Computed values

Q: What does DFT-r2SCAN give for ordered GaP0.5Sb0.5 in R3m, No. 160 (-2% (0001) biaxial strain)?
A: The strain normal to the (0001) plane is 0.888 %.

Task: estimate the DFT-PBE result for ordered W0.5Mo0.5N in P63/mmc, No. 194 (+1.5% (0001) biaxial strain).
Answer: strain normal to the (0001) plane -0.874 %

Q: What does DFT-PBEsol give for ordered CdSe0.5Te0.5 in R-3m, No. 166 (-1.2% (0001) biaxial strain)?
A: The strain normal to the (0001) plane is 1.256 %.

Q: What does PBE+D3(BJ) give for Nb3TaS4Se4 in P3m1, No. 156 (+2.4% (0001) biaxial strain)?
A: The strain normal to the (0001) plane is -1.279 %.

Task: estimate the DFT-r2SCAN result for NbWCSi in R3m, No. 160 (+1.2% (0001) biaxial strain).
Answer: strain normal to the (0001) plane -1.630 %

Task: estimate the PBE+D3(BJ) result for VMoS4 in P-6m2, No. 187 (-2.4% (0001) biaxial strain).
Answer: strain normal to the (0001) plane 0.857 %

Q: What does DFT-PBE give for AlGa2PAs2 in P3m1, No. 156 (+1% (0001) biaxial strain)?
A: The strain normal to the (0001) plane is -0.431 %.

Q: What does DFT-PBEsol give for NaAgCl2 in P-3m1 (-0.75% biaxial strain in the (0001) plane)?
A: The strain normal to the (0001) plane is 0.997 %.

Task: estimate the DFT-r2SCAN result for NbVCN in P3m1, No. 156 (+1.5% (0001) biaxial strain).
Answer: strain normal to the (0001) plane -0.705 %

Q: What does rev-vdW-DF2 give for Mo3TaS4Se4 in P3m1, No. 156 (+1% (0001) biaxial strain)?
A: The strain normal to the (0001) plane is -0.406 %.

Task: estimate the PBE+D3(BJ) result for 4H-SnSe2 in P63mc (-3% biaxial strain in the (0001) plane).
Answer: strain normal to the (0001) plane 2.669 %

Q: What does DFT (LDA) give for Mg4SeTe3 in P3m1 (-0.5% biaxial strain in the (0001) plane)?
A: The strain normal to the (0001) plane is 0.482 %.

Task: estimate the DFT-PBE result for Cu2TeSe in P-6m2 (-3% biaxial strain in the (0001) plane).
Answer: strain normal to the (0001) plane 4.830 %

Q: What does DFT-PBEsol give for GaSc2Y2N5 in R3m, No. 160 (-2% (0001) biaxial strain)?
A: The strain normal to the (0001) plane is 1.036 %.

Q: What does DFT-PBEsol give for MoVN2 in P-3m1, No. 164 (-2.4% (0001) biaxial strain)?
A: The strain normal to the (0001) plane is 1.149 %.

Q: What does DFT-PBE give for Ag3BO3 in R-3c, No. 167 (-0.75% (0001) biaxial strain)?
A: The strain normal to the (0001) plane is 1.734 %.

Q: What does rev-vdW-DF2 give for ordered MoSe0.5Te1.5 in P3m1, No. 156 (-0.75% (0001) biaxial strain)?
A: The strain normal to the (0001) plane is 0.368 %.

Task: estimate the PBE+D3(BJ) result for β-InSe in P63/mmc, No. 194 (-3% (0001) biaxial strain).
Answer: strain normal to the (0001) plane 1.788 %

Task: estimate the DFT-PBE result for Fe3PtNi3 in R3m (-2.4% biaxial strain in the (0001) plane).
Answer: strain normal to the (0001) plane 1.652 %

Q: What does PBE+D3(BJ) give for ordered W0.25Mo0.75S2 in P-6m2, No. 187 (+1% (0001) biaxial strain)?
A: The strain normal to the (0001) plane is -0.336 %.

Q: What does DFT-r2SCAN give for WC-type MoN in P-6m2, No. 187 (+1.6% (0001) biaxial strain)?
A: The strain normal to the (0001) plane is -0.971 %.

Q: What does DFT-PBEsol give for GaInSc2O6 in P-3m1, No. 164 (-1% (0001) biaxial strain)?
A: The strain normal to the (0001) plane is 0.634 %.

Q: What does DFT-PBEsol give for NbTaLi2O6 in R3, No. 146 (+2% (0001) biaxial strain)?
A: The strain normal to the (0001) plane is -1.131 %.

Task: estimate the DFT-PBE result for ordered ZnS0.5Se0.5 in P3m1, No. 156 (+1% (0001) biaxial strain).
Answer: strain normal to the (0001) plane -0.557 %